When an O atom (bonded to 1 In, 1 Ga and 1 Zn at 1.83 to 2.08 Å) in amorphous InGaZnO4 quenched at 3 K/ps (defect-free, melt-quenched sample 7) is calculated with LAK on r²SCAN geometries (remark: such values missed their lab check; a learned potential made the glass), the quadrupole coupling C_Q of ¹⁷O is 5.34 MHz.